When rutile SnO<sub>2</sub>(110) hydroxylated with 4.7 terminal + 4.7 bridging OH nm⁻², with 0.8 OH nm⁻² exchanged for Br (1.29 nm² cell) is calculated with r2SCAN+rVV10 (remark: sensitive to the slab's thickness), the Q<sub>Bader</sub> (mean, before modification) of surface Sn that ends up bonded to 1 added Br is 2.60 e, the ⟨q<sub>Bader</sub>⟩ after modification, surface Sn coordinated by 1 added Br is 2.48 e, the mean Sn–O back-bond length before modification, for back bonds that stay intact, surface Sn bonded to 1 of the added Br is 2.078 Å and the mean bond distance from surface Sn carrying 1 added Br to its back-bonded O neighbors, intact bonds, after modification is 2.073 Å. We ran r2SCAN with a full core hole on an O atom (of a hydroxyl; neighbours Ga at 2.08 Å (which has 6 O), In at 2.14 Å (5 O), Ga at 2.16 Å (5 O); H at 0.992 Å; 0.99 Å from the defect) at interstitial H (charge +1; as a hydroxyl; nearest metals In at 2.6 Å, Ga at 2.6 Å, Ga at 2.7 Å, In at 2.9 Å and In at 2.9 Å) in amorphous ternary oxide containing indium and gallium in a mole ratio of 3 to 1 (remark: such values missed their lab check; a learned potential made the glass) and found that its O K-edge onset energy relative to that of the same atom in the defect-free cell is 1.95 eV and its O K-edge XANES centroid shift (same atom, with defect minus without) is 0.82 eV. We ran HSE06 hybrid DFT on the Co<sub>i</sub>–Zn<sub>Si</sub> center in diamond cubic silicon in Fd-3m, no. 227 (charge -1, spin 1, about C3v symmetry, nucleus: Co with 1 Zn at 2.40 Å and 9 Si at 2.48 to 2.78 Å, part of the defect and with the most spin) (remark: transition-metal guests' couplings missed their lab check; the orbital term is left out, and may be large) and found that its isotropic hyperfine coupling constant of ⁵⁹Co is -129 MHz and its axial part (A<sub>∥</sub> − A<sub>iso</sub>)/2 of the ⁵⁹Co hyperfine coupling is 11.9 MHz. When the removal of one surface atom as Mo(g) on S adsorbed on clean Mo(211), coverage 16.5 nm⁻² (0.97 nm² cell) is calculated with RPBE//r2SCAN+rVV10 (remark: not checked against measurements; a rebuilt layer, which a real surface needn't reach; an upper bound; r2SCAN+rVV10's magnetism here may be an artefact), the energy of removal at the most favourable site found, using surface ligands where any are needed is 5.31 eV.